Simulation summary

According to RPBE on rescaled rev-vdW-DF2 geometries, Pt in place of one Co atom in the top plane of the ferromagnetic Co(0001) surface (remark: the same calculation in rev-vdW-DF2 missed its lab check on pure metals) has a substitution energy (Pt taken from solid Pt, Co returned to ferromagnetic solid Co) of -0.74 eV and a segregation energy (from the like site 4.0 Å deep, negative if this site is favored) of -0.54 eV.
According to BEEF-vdW on rescaled rev-vdW-DF2 geometries, a single Ni dopant replacing a host atom 3.0 Å under the Ru(10-10) surface (remark: the same calculation in rev-vdW-DF2 missed its lab check on pure metals) has a substitution energy (Ni taken from ferromagnetic solid Ni, Ru returned to solid Ru) of 0.43 eV and a segregation energy (from the like site 4.6 Å deep, negative if this site is favored) of 0.12 eV.
According to rev-vdW-DF2, Mg substituting for one Al atom at a depth of 4.0 Å in Al-terminated Al3Ti(110) (remark: this method missed its lab check on pure metals) has a substitution energy (Mg taken from solid Mg, Al returned to solid Al) of 1.02 eV.
According to PBEsol on r²SCAN geometries, Ru substituted at the Ni position in non-crystalline Ni55W45 (arithmetic mean over sites) (remark: not checked against measurements; a learned potential made the glass) has a substitution energy (against bulk Ru and bulk Ni) of 0.22 eV.
According to RPBE on rescaled rev-vdW-DF2 geometries, Ga in place of one Ta atom 4.6 Å below the Ta(110) surface (remark: the same calculation in rev-vdW-DF2 missed its lab check on pure metals) has a substitution energy (Ga taken from gaseous GaH3 minus 3/2 H2, Ta returned to solid Ta) of -1.38 eV.
At the rev-vdW-DF2 level, Mo/Si-terminated tetragonal MoSi2(110) with one Mo atom at 2.3 Å depth replaced by Al (remark: this method missed its lab check on pure metals) shows a substitution energy (Al taken from solid Al, Mo returned to solid Mo) of 2.67 eV and a segregation energy (from the like site 4.6 Å deep, negative if this site is favored) of -0.46 eV.
According to BEEF-vdW on rescaled rev-vdW-DF2 geometries, a substitutional N atom in the top layer of Al(111) (off-site relaxation of N) (remark: the same calculation in rev-vdW-DF2 missed its lab check on pure metals; in this small cell a structure with slid planes lies lower) has a substitution energy (N taken from gaseous NH3 minus 3/2 H2, Al returned to solid Al) of 1.05 eV and a segregation energy (from the like site 4.7 Å deep, negative if this site is favored) of -0.16 eV.
According to BEEF-vdW on rescaled rev-vdW-DF2 geometries, C substituting for one Si atom at a depth of 0.4 Å in Si-terminated TaSi2(10-12) (off-site relaxation of C) (remark: the same calculation in rev-vdW-DF2 missed its lab check on pure metals) has a substitution energy (C taken from gaseous CH4 minus 2 H2, Si returned to solid Si) of 3.22 eV and a segregation energy (from the like site 4.2 Å deep, negative if this site is favored) of -1.09 eV.
According to RPBE on rescaled rev-vdW-DF2 geometries, one phosphorus atom incorporated on the aluminum sublattice in the outermost plane of the aluminum-terminated (110) face of Al3Ta (remark: the same calculation in rev-vdW-DF2 missed its lab check on pure metals) has a substitution energy (P taken from gaseous PH3 minus 3/2 H2, Al returned to solid Al) of -0.09 eV and a segregation energy (from the like site 5.3 Å deep, negative if this site is favored) of -1.03 eV.
According to BEEF-vdW on rescaled rev-vdW-DF2 geometries, O substituting for one Co atom at a depth of 0.1 Å in Co/Si-terminated CoSi(100) (off-site relaxation of O) (remark: the same calculation in rev-vdW-DF2 missed its lab check on pure metals; the clean slab may be magnetic) has a substitution energy (O taken from gaseous H2O minus H2, Co returned to ferromagnetic solid Co) of 0.01 eV.
According to r²SCAN+rVV10 on rescaled rev-vdW-DF2 geometries, a single Cu dopant replacing a host atom 4.4 Å under the Ir(111) surface (remark: the same calculation in rev-vdW-DF2 missed its lab check on pure metals) has a substitution energy (Cu taken from solid Cu, Ir returned to solid Ir) of 0.62 eV.
At the r²SCAN+rVV10 on rescaled rev-vdW-DF2 geometries level, Ag in place of one Nb atom 2.2 Å below the Nb(110) surface (remark: the same calculation in rev-vdW-DF2 missed its lab check on pure metals) shows a substitution energy (Ag taken from solid Ag, Nb returned to solid Nb) of 1.05 eV and a segregation energy (from the like site 4.6 Å deep, negative if this site is favored) of 0.55 eV.
According to rev-vdW-DF2, the NiAl(110) slab with one Cu atom substituted at the Ni site 4.2 Å below its Al/Ni-terminated surface (remark: this method missed its lab check on pure metals) has a substitution energy (Cu taken from solid Cu, Ni returned to ferromagnetic solid Ni) of 0.85 eV.
According to BEEF-vdW on rescaled rev-vdW-DF2 geometries, Ge in place of one Si atom in the top plane of the Ni/Si-terminated NiSi(111) surface (axes b < a < c) (remark: the same calculation in rev-vdW-DF2 missed its lab check on pure metals) has a substitution energy (Ge taken from solid Ge, Si returned to solid Si) of -0.22 eV and a segregation energy (from the like site 4.9 Å deep, negative if this site is favored) of -0.71 eV.
At the r²SCAN+rVV10 on rescaled rev-vdW-DF2 geometries level, Mo substituting for one Si atom at a depth of 1.5 Å in Si-terminated CoSi2(111) (remark: the same calculation in rev-vdW-DF2 missed its lab check on pure metals; the thin clean slab is slightly more stable with its upper planes slid) shows a substitution energy (Mo taken from solid Mo, Si returned to solid Si) of 0.86 eV and a segregation energy (from the like site 6.1 Å deep, negative if this site is favored) of 0.21 eV.
At the r²SCAN+rVV10 on rescaled rev-vdW-DF2 geometries level, a substitutional Ru atom in the top layer of Mo(100) (remark: the same calculation in rev-vdW-DF2 missed its lab check on pure metals) shows a substitution energy (Ru taken from solid Ru, Mo returned to solid Mo) of -0.31 eV and a segregation energy (from the like site 4.6 Å deep, negative if this site is favored) of -0.71 eV.
At the BEEF-vdW on rescaled rev-vdW-DF2 geometries level, substitutional N on the Ti site 1.3 Å below the Si-terminated C49-TiSi2(021) surface (axes a < c < b, N relaxes off the site) (remark: the same calculation in rev-vdW-DF2 missed its lab check on pure metals; the real surface would probably be partly covered by its own adatoms; a host atom moved far off its site) shows a substitution energy (N taken from gaseous NH3 minus 3/2 H2, Ti returned to solid Ti) of 2.57 eV and a segregation energy (from the like site 4.5 Å deep, negative if this site is favored) of -1.40 eV.
At the r²SCAN level, Be substituted at the W position in non-crystalline WN (arithmetic mean over sites) (remark: not checked against measurements; a learned potential made the glass) shows a substitution energy (against bulk Be and bulk W) of -0.54 eV.
According to r²SCAN+rVV10 on rescaled rev-vdW-DF2 geometries, Ge substituting for one Si atom at a depth of 3.1 Å in Si-terminated PtSi(011) (axes chosen so that b < a < c) (remark: the same calculation in rev-vdW-DF2 missed its lab check on pure metals) has a substitution energy (Ge taken from solid Ge, Si returned to solid Si) of 0.57 eV and a segregation energy (from the like site 5.1 Å deep, negative if this site is favored) of 0.10 eV.
According to RPBE on rescaled rev-vdW-DF2 geometries, Hf in place of one Si atom 2.7 Å below the Si-terminated IrSi(011) surface (axes b < a < c) (remark: the same calculation in rev-vdW-DF2 missed its lab check on pure metals; a whole plane shifted sideways, so it may depend on the slab's size) has a substitution energy (Hf taken from solid Hf, Si returned to solid Si) of -0.19 eV.
At the BEEF-vdW on rescaled rev-vdW-DF2 geometries level, the IrAl(110) slab with one Mg atom substituted at the Ir site 2.3 Å below its Al/Ir-terminated surface (remark: the same calculation in rev-vdW-DF2 missed its lab check on pure metals) shows a substitution energy (Mg taken from solid Mg, Ir returned to solid Ir) of 1.30 eV and a segregation energy (from the like site 4.4 Å deep, negative if this site is favored) of -0.64 eV.
At the RPBE on rescaled rev-vdW-DF2 geometries level, As in place of one Pt atom 4.6 Å below the Pt(111) surface (remark: the same calculation in rev-vdW-DF2 missed its lab check on pure metals) shows a substitution energy (As taken from gaseous AsH3 minus 3/2 H2, Pt returned to solid Pt) of -0.45 eV.
According to RPBE on rescaled rev-vdW-DF2 geometries, Ge substituting for one Si atom at a depth of 5.6 Å in Si-terminated ZrSi2(021) (axes c < a < b) (remark: the same calculation in rev-vdW-DF2 missed its lab check on pure metals) has a substitution energy (Ge taken from solid Ge, Si returned to solid Si) of 0.22 eV.
At the r²SCAN+rVV10 on rescaled rev-vdW-DF2 geometries level, a single O dopant replacing a host atom 1.9 Å under the Pd(100) surface (off-site relaxation of O) (remark: the same calculation in rev-vdW-DF2 missed its lab check on pure metals; metastable, as the impurity lies over 1 eV lower away from the site) shows a substitution energy (O taken from gaseous H2O minus H2, Pd returned to solid Pd) of 3.35 eV and a segregation energy (from the like site 3.9 Å deep, negative if this site is favored) of 0.04 eV.
At the rev-vdW-DF2 level, N in place of one Rh atom in the top plane of the Rh(111) surface (N relaxes off the site) (remark: this method missed its lab check on pure metals; metastable, as the impurity lies lower away from the site) shows a substitution energy (N taken from gaseous NH3 minus 3/2 H2, Rh returned to solid Rh) of 2.10 eV and a segregation energy (from the like site 4.3 Å deep, negative if this site is favored) of -1.61 eV.
At the rev-vdW-DF2 level, a single In dopant replacing a host atom 3.1 Å under the W(100) surface (remark: this method missed its lab check on pure metals) shows a substitution energy (In taken from gaseous InH3 minus 3/2 H2, W returned to solid W) of -0.20 eV and a segregation energy (from the like site 4.6 Å deep, negative if this site is favored) of -0.35 eV.
According to PBEsol on r²SCAN geometries, Ir on W's site in amorphous W2C (mean over sites) (remark: not checked against measurements; a learned potential made the glass) has a substitution energy (against bulk Ir and bulk W) of 0.37 eV.
At the BEEF-vdW on rescaled rev-vdW-DF2 geometries level, Ag substituting for one Si atom at a depth of 1.9 Å in Si-terminated NbSi2(10-12) (remark: the same calculation in rev-vdW-DF2 missed its lab check on pure metals) shows a substitution energy (Ag taken from solid Ag, Si returned to solid Si) of 2.66 eV and a segregation energy (from the like site 4.1 Å deep, negative if this site is favored) of 0.02 eV.
At the PBEsol on r²SCAN geometries level, Au on Ta's site in amorphous Ru50Ta50 (mean over sites) (remark: not checked against measurements; a learned potential made the glass; only 2 sites gave a value) shows a substitution energy (against bulk Au and bulk Ta) of 0.65 eV.
At the RPBE on rescaled rev-vdW-DF2 geometries level, substitutional Ti at a lattice site 4.0 Å below the ferromagnetic Ni(111) surface (remark: the same calculation in rev-vdW-DF2 missed its lab check on pure metals) shows a substitution energy (Ti taken from solid Ti, Ni returned to ferromagnetic solid Ni) of -1.39 eV.
At the RPBE on r²SCAN geometries level, Al substituted at the Ta position in non-crystalline Ir45Ta55 (arithmetic mean over sites) (remark: not checked against measurements; a learned potential made the glass; only 2 sites gave a value) shows a substitution energy (against bulk Al and bulk Ta) of -0.49 eV.
According to BEEF-vdW on rescaled rev-vdW-DF2 geometries, I in place of one Ni atom 3.8 Å below the Si-terminated NiSi2(111) surface (I relaxes off the site) (remark: the same calculation in rev-vdW-DF2 missed its lab check on pure metals; a host atom moved far off its site; metastable, as a structure with a displaced host atom lies lower) has a substitution energy (I taken from gaseous HI minus ½ H2, Ni returned to ferromagnetic solid Ni) of 6.25 eV.